Simulation summary

Al2 As1 P1 (I$\bar{4}$2d) was studied in r2SCAN+D3(BJ)-ATM (remark: doubtful), where its electron band mass equals 0.32 m₀.